DFT results

| Crystal | Symmetry | Case | Functional | Remark | Isotropic ¹¹⁹Sn hyperfine coupling constant A$_{iso}$ [MHz] | Anisotropic ¹¹⁹Sn hyperfine coupling constant b (A∥ = a + 2b) [MHz] |
|---|---|---|---|---|---|---|
| rutile tin(IV) oxide | P4$_{2}$/mnm | Pt incorporated on the Sn sublattice (PtSn), charge +1, spin 1/2, about D2h symmetry, nucleus: Sn with 6 O at 2.06 to 2.08 Å, 3.2 Å from the atom with the most spin, mean of 2 alike | PBEsol on HSE06 geometries | the isotropic part lacks core polarization | 40.6 | 0.26 |
| monoclinic hafnium dioxide | P2$_{1}$/c | Sn–Li defect pair (Sn$_{Hf}$–Li$_{i}$), charge 0, spin 1/2, about C1 symmetry, nucleus: Sn with 6 O at 2.05 to 2.45 Å and 1 Li at 2.40 Å, part of the defect and with the most spin | DD-PBE0 on HSE06 geometries | this charge is never the stable one; the isotropic part lacks core polarization | -24141 | -107 |